1. amorphous SiO₂ film surface with an areal OH density of 4.1/nm², (2,4-dimethylpentadienyl)(ethylcyclopentadienyl)ruthenium adsorbed on a full inhibitor layer of acetic acid (bound by AcOH + OH* → C2H3O2* + H2O; 3.4 per nm²), less one molecule per cell,, 1.45 nm² surface unit cell, gas-phase pressure of 10 Pa: transition-state theory on rev-vdW-DF2//r2SCAN+rVV10 (remark: not checked against measurements; one patch of a glass that a learned potential made; the slab has a lower form; with estimated vibrations) common logarithm of the fraction of sites occupied by the intact molecule at equilibrium at 250 °C, disregarding reactions -9.0